Simulation summary

Crystal; Space group; Case; Theory; Remark; Defect formation energy [eV]
ScPb₂TaO₆; #38; neutral Pb vacancy defect (Vac_Pb), 30-site supercell, all Δμ = 0 relative to the elemental phases; DFT (PBEsol); -; 3.96
Cd5Zn5S2Te8; P1; neutral Zn vacancy (site 5 of 5), 40-atom cell, from the pure elements; DFT (PBEsol); doubtful; 1.95
Ga2SeS; -; neutral Se vacancy in a sheet, 36-atom cell, from the pure elements; DFT (PBE); -; 2.40
La₄BiSb₃; #221; neutral antisite Bi on the Sb sublattice (Bi_Sb), 32-site supercell, all Δμ = 0 relative to the elemental phases; PET-MAD-S 1.6 (machine-learned potential); -; 0.46